Simulation summary

LAK on r²SCAN geometries predicts that a Zn atom (bonded to 5 O; 2.53 Å from the defect) at interstitial H (charge -1; as H on metal; nearest metals Ga at 1.6 Å, Zn at 1.8 Å, Zn at 2.5 Å, Ga at 2.6 Å and Zn at 2.7 Å) in a-InGaZnO4 cooled at a rate of 3 × 10¹² K/s (remark: such values missed their lab check; a learned potential made the glass; usually not the lowest form at this charge) has a ⁶⁷Zn quadrupole coupling constant (C_Q) of 17.6 MHz.